First-principles data

In experiments on PbCsI3 (Pm-3m), a = 6.289 Å (cubic perovskite).
Task: estimate the DFT-PBEsol result for PbCsI3 (Pm-3m).
Answer: density 4.935 g/cm³, mean distance to the nearest neighbour 3.377 Å, lattice constant a 6.237 Å and mean distance from the Cs site to its 12 nearest neighbours 4.410 Å

Q: What does DFT-PBE give for C15 Ni2La (-1% biaxial strain in the (110) plane)?
A: The density is 8.565 g/cm³, the mean distance to the nearest neighbour is 2.730 Å, the shortest distance from La to its first shell of neighbours is 3.014 Å, the longest distance from La to its first shell of neighbours is 3.191 Å and the strain normal to the (110) plane is 1.150 %.

Experimentally, AlSb (F-43m) has a density of 4.26 g/cm³ (300 K) and a = 6.135 Å (zinc blende).
Q: What does DFT-PBE give for AlSb?
A: The density is 4.097 g/cm³, the mean distance to the nearest neighbour is 2.695 Å, the lattice constant a is 6.224 Å and the mean distance from the Al site to its 4 nearest neighbours is 2.695 Å.

Task: estimate the DFT-PBE result for SnCuAg2 (P-6m2).
Answer: density 8.755 g/cm³, mean distance to the nearest neighbour 2.794 Å, lattice constant a 3.063 Å, lattice constant c 9.289 Å and mean distance from the Cu site to its 12 nearest neighbours 2.884 Å